DFT-HSE06 run on monoclinic SnTe3 (space group P21/m), in the FeTe3 lattice finished: electronic density of states near the Fermi level (within about 0.2 eV) = 0.406 states/eV per atom